DFT-PBE run on Ru2TaTi(1 1 0) slab in Fm-3m, #225, slab thickness = 6.6 Å finished: surface energy γ = 2.25 J/m2
RPBE run on ordered Hf0.5Ti0.5Si(0 1 0) slab in Pmc21, #26, slab thickness = 5.1 Å (remark: doubtful: it includes the strain energy of another functional's geometry) finished: surface energy γ = 2.25 J/m2
DFT-PBEsol run on tetragonal tungstic oxide(1 0 0) slab in P4/ncc, #130, slab thickness = 7.9 Å finished: surface energy γ = 0.91 J/m2
DFT-PBEsol run on AlBiO3 in R-3, (11-20) surface, 5.0 Å film finished: surface energy γ = 0.79 J/m2
vdW-DF-C09 run on aluminium tantalate (AlTaO4) in I41md, #109, (1 1 0)-oriented surface, slab thickness = 9.2 Å (remark: doubtful: it includes the strain energy of another functional's geometry) finished: surface energy γ = 1.61 J/m2
PET-MAD-S 1.6 (machine-learned potential) run on MoN3W2(0 1 0) slab in Cm, #8, slab thickness = 7.2 Å finished: surface energy γ = 2.05 J/m2
MACE-MPA-0 (machine-learned potential) run on ordered Cd0.5Zn0.5O(11-20) slab in R3m, #160, slab thickness = 3.4 Å finished: surface energy γ = 0.55 J/m2
PET-OMat-S (machine-learned potential) run on rock-salt vanadium monocarbide(0 0 1) slab in Fm-3m, #225, slab thickness = 10.3 Å finished: surface energy γ = 1.01 J/m2 [measured: VC (Fm-3m): mean surface energy = 1.35 J/m²]